Simulation summary

Compound & Space group & System & Theory & Remark & Result \\
\hline
orthorhombic Ga$_{5}$As$_{3}$S$_{3}$ & Pmm2, orthorhombic & Ni$_{Ga}$ defect, position 1a, x/a = 0, y/b = 0, z/c = 0 & HSE06 & - & (0/−) charge transition level above the VBM 0.32 eV; (0/−) charge transition level below the CBM 1.39 eV; (−/2−) charge transition level above the VBM 1.47 eV; (−/2−) charge transition level below the CBM 0.25 eV \\
Ag10Si3S11 & P-1 & P on Si's site, site 2i at 0.48 0.21 0.46 & r2SCAN with HSE06 band edges & further charges may be stable & (+/−) charge transition level above the VBM 1.36 eV; (+/−) charge transition level below the CBM 0.65 eV \\